DFT results

Task: estimate the WC result for TiZn3 (Fm-3m, #225).
Answer: calculated energy band gap 0.00 eV

Q: What does AM05 give for InBN2 (P-4m2, #115) ((001)-plane biaxial strain: +1%, cell clamped out of plane)?
A: The calculated energy band gap is 0.83 eV.

Task: estimate the HSE06 result for Ga2Al2P3As (P3m1).
Answer: calculated energy band gap 2.18 eV

Q: What does GW (G0W0 from PBE) give for ZrPtGe (F-43m, #216) (under biaxial strain of +2% in the (111) plane)?
A: The calculated energy band gap is 1.24 eV.